r2SCAN+D3(BJ) gives the Ti4CO (110) surface (space group I4_1md, no. 109) (9.9 Å thick film) (remark: doubtful: it includes the strain energy of another functional's geometry) a surface formation energy of 3.29 J/m^2.